Within DFT (r2SCAN), hexagonal Sn2 Tc1 Zr6 (space group P-62m, no. 189) is found to have a density ρ of 7.43 g/cm^3, a formation energy with respect to competing phases of 37 meV/atom, an atomization energy per atom of 5.66 eV per atom and a Fermi-level density of states of 1.00 per eV per atom. Within DFT (r2SCAN), CsIr2SiAs (space group I4mm) is found to have a ΔEf of -0.6 eV per atom. Within DFT (r2SCAN), tetragonal N2 O1 Si2 (space group I4/m, no. 87) is found to have a computed VBM–CBM gap of 5.5 eV. rhombohedral Cu2 Mg2 S3 (space group R-3m, no. 166) was studied in hybrid DFT (HSE06), where its computed VBM–CBM gap equals 2.7 eV.